crystal	space group	case	functional	result
O₄SnZr	Cmmm, orthorhombic	-	AMSET without the carriers' screening of phonons (r²SCAN's bands fitted to HSE06's, with spin-orbit coupling)	mobility of electrons at 900 K by AMSET 11 cm²/(V s); peak power factor with electrons at 900 K by AMSET 2.4 μW/(cm K²); Seebeck coefficient with 10¹⁹ electrons per cm³ at 900 K by AMSET -293 μV/K; peak figure of merit with electrons at 900 K for an assumed lattice 0.18; mobility of electrons at 900 K by AMSET along the second-best axis 12 cm²/(V s); rate at which polar phonons scatter electrons in the pure crystal at 900 K 370.3 per ps
LaN₃V	P1, triclinic	temperature: 900, carriers: electrons, doping: 19	AMSET, without screening, in r²SCAN with spin-orbit coupling	mobility of electrons at 900 K by AMSET 2 cm²/(V s); Seebeck coefficient with 10¹⁹ electrons per cm³ at 900 K by AMSET -543 μV/K; peak power factor with electrons at 900 K by AMSET 6.8 μW/(cm K²)
BeTe₂Zn	I4̄2d, tetragonal	temperature: 900, bands: hse06, carriers: electrons, doping: 19	AMSET without the carriers' screening of phonons (r²SCAN's bands fitted to HSE06's, with spin-orbit coupling)	mobility of electrons at 900 K by AMSET 29 cm²/(V s); mobility of electrons at 900 K by AMSET along the second-best axis 37 cm²/(V s); share of polar phonons in the pure crystal's scattering of electrons at 900 K 87 %; rate at which polar phonons scatter electrons in the pure crystal at 900 K 112.4 per ps; mobility with 10¹⁹ electrons per cm³ at 900 K by AMSET 23 cm²/(V s); conductivity with 10¹⁹ electrons per cm³ at 900 K by AMSET 37 S/cm
kyawthuite (bismuth antimonate)	C2/c, monoclinic	-	AMSET without the carriers' screening of phonons (r²SCAN's bands fitted to HSE06's, with spin-orbit coupling)	mobility of electrons at 900 K by AMSET 3 cm²/(V s); peak power factor with electrons at 900 K by AMSET 3.0 μW/(cm K²); Seebeck coefficient with 10¹⁹ electrons per cm³ at 900 K by AMSET -434 μV/K; peak figure of merit with electrons at 900 K for an assumed lattice 0.23; mobility of electrons at 900 K by AMSET along the second-best axis 3 cm²/(V s); rate at which polar phonons scatter electrons in the pure crystal at 900 K 627.8 per ps
ordered Mg₀.₄Cd₀.₂Zn₀.₄Se	Imm2, orthorhombic	-	AMSET without the carriers' screening of phonons (r²SCAN's bands fitted to HSE06's, with spin-orbit coupling)	mobility of electrons at 900 K by AMSET 53 cm²/(V s); peak power factor with electrons at 900 K by AMSET 4.2 μW/(cm K²); Seebeck coefficient with 10¹⁹ electrons per cm³ at 900 K by AMSET -221 μV/K; peak figure of merit with electrons at 900 K for an assumed lattice 0.30; mobility of electrons at 900 K by AMSET along the second-best axis 51 cm²/(V s); rate at which polar phonons scatter electrons in the pure crystal at 900 K 166.5 per ps
CdMg₂O₃	P3̄m1, trigonal	-	AMSET without the carriers' screening of phonons (r²SCAN's bands fitted to HSE06's, with spin-orbit coupling)	mobility of electrons at 900 K by AMSET 13 cm²/(V s); peak power factor with electrons at 900 K by AMSET 2.1 μW/(cm K²); Seebeck coefficient with 10¹⁹ electrons per cm³ at 900 K by AMSET -272 μV/K; peak figure of merit with electrons at 900 K for an assumed lattice 0.16; mobility of electrons at 900 K by AMSET along the second-best axis 12 cm²/(V s); rate at which polar phonons scatter electrons in the pure crystal at 900 K 371.3 per ps